Formula & Space group & System & Method & Remark & Result \\
\hline
Cd$_2$HgS$_2$Te & Imm2, #44 & - & GGA-PBEsol & - & bulk modulus 53 GPa \\
TiW7 & Im-3m & Mg substituting for Ti, 1 in 4 & r²SCAN+SOC & - & DOS within ~0.4 eV of E$_F$ 0.510 states/eV per atom \\
(001) Co$_8$Au surface & I4/mmm, #139 & 5.3 Å thick layer & HISS & doubtful: the cells may be in different spin or electronic states, so their differences needn't come from the stated change & DOS within ~0.2 eV of E$_F$ 0.172 states/eV per atom; degree of spin polarisation around E$_F$ 64.05 %; largest on-site spin moment 2.408 μB \\
ε-dititanium nitride & P4$_2$/mnm, #136 & neutral N vacancy defect (Vac$_{N}$), 24-atom simulation cell, Ti-rich chemical potentials & GGA-PBEsol & - & ΔE$_f$ 0.3 eV \\
NaBeAs & P6$_3$/mmc, #194 & Zn substitutional on Na (Zn$_{Na}$), 1 out of 8 & r²SCAN & - & calculated E$_{gap}$ (HOMO-LUMO) 0.000 eV \\
NbRuAl$_2$ & P4/mmm, #123 & - & PET-OMAD-S (machine-learned potential) & - & Hill shear modulus 90.22 GPa; isotropic Young's modulus in the Voigt–Reuss–Hill (VRH) scheme 228.9 GPa; single-crystal elastic constant C11 280.9 GPa; single-crystal elastic constant C12 108.5 GPa; single-crystal elastic constant C13 113.9 GPa; single-crystal elastic constant C33 251.3 GPa \\
Co$_4$CuAl$_5$ & P4/mmm, #123 & - & r²SCAN & - & DOS within ~0.2 eV of E$_F$ 0.366 states/eV per atom \\
Fe$_5$Pt$_5$Pd$_2$ & C2/m, #12 & - & GGA-PBEsol & - & DOS within ~0.4 eV of E$_F$ 0.888 states/eV per atom; degree of spin polarisation around E$_F$ -32.93 %; largest on-site spin moment 3.032 μB \\
(11$\bar{2}$0) LiCrSe$_2$ surface & P$\bar{3}$m1, #164 & 10.9 Å thick layer & MS0 & - & magnetization M 0.8 μ_B/atom \\
ordered PtS$_{0.5}$Se$_{1.5}$ & Pm, #6 & nanosheet, thickness of 2 layers & r²SCAN+D3(BJ) & doubtful & ionization potential (IP) 5.6 eV \\
PdCuAl$_2$ & Fm$\bar{3}$m, #225 & Au substitutional on Pd (Au$_{Pd}$), 1 out of 8 & r²SCAN+rVV10 & - & energy of substitution 1.4 eV \\
Mg$_2$Zn$_4$Se$_2$S$_3$Te & Cm, #8 & - & GGA-PBEsol & - & harmonic mean of the directional hole effective masses 0.355 mₑ; energy of mixing ΔE$_{mix}$ (reference states: Mg$_2$Zn$_4$Se$_5$Te and Mg$_2$Zn$_4$S$_5$Te, both in space group Cm) -2.659 meV atom⁻¹ \\
PdNiTe & Pnma & (010) surface, 9.4 Å film & TM & - & work function 4.7 eV \\
Sc8P3S4 & C2/m & neutral S vacancy (site 3 of 3), 30-atom cell, from the pure elements & LDA & doubtful: it includes the strain energy of another functional's geometry & ΔE$_f$ 5.1 eV \\
Ge$_6$Si$_5$C & Pm, #6 & P substitutional on Si (P$_{Si}$) (site 2 of 5), 1 out of 10 & LDA & - & DOS within ~0.4 eV of E$_F$ 0.154 states/eV per atom \\
LaSnBi$_2$ & P4/mmm, #123 & neutral He in an interstitial position (He$_{i}$), 32-atom simulation cell & GGA-PBEsol & - & DOS within ~0.4 eV of E$_F$ 0.596 states/eV per atom \\
ordered PdBiTe$_{0.25}$Se$_{0.75}$ & R3, #146 & - & r²SCAN & - & DOS within ~0.4 eV of E$_F$ 0.399 states/eV per atom; energy of mixing ΔE$_{mix}$ (reference states: PdBiSe and PdBiTe, both in space group P213) 8.210 meV atom⁻¹ \\
K2PtAs2 & Cmcm & (100) surface, 12.6 Å film & r²SCAN+D3(BJ)-ATM & - & ionization potential (IP) 2.1 eV \\
(010) Ba$_3$Ga$_2$Ge$_2$ surface & Immm, #71 & 10.0 Å thick layer & HSEsol & - & work function 2.8 eV \\
Ti$_2$NbSb & P4/mmm, #123 & - & HSE & - & DOS within ~0.2 eV of E$_F$ 0.590 states/eV per atom; mean magnitude of the group velocity on the Fermi surface 4.085 10⁵ m/s \\
In$_2$Au$_2$Sn & P$\bar{3}$m1, #164 & - & GGA-PBEsol & - & atomic volume 23 Å^3/atom \\
SrPd$_2$Sb & Pmmn, #59 & - & r²SCAN+SOC & - & DOS within ~0.4 eV of E$_F$ 0.416 states/eV per atom \\
ordered AlAs$_{0.75}$Sb$_{0.25}$ & Cm, #8 & Ga substitutional on Al (Ga$_{Al}$) (site 3 of 6), 1 out of 24 & r²SCAN & - & length of lattice vector a 13.47 angstrom; unit-cell edge length b 8.185 angstrom; c-axis length 9.775 angstrom; avg. dopant–NN distance (4 neighbors) 2.512 angstrom; volumetric strain based on volume per atom 0.000 % \\
MnGa3 & P42/mnm & (100) surface, 12.3 Å film & GGA-PBEsol & - & DOS within ~0.2 eV of E$_F$ 0.533 states/eV per atom; degree of spin polarisation around E$_F$ 31.30 %; largest on-site spin moment 2.561 μB \\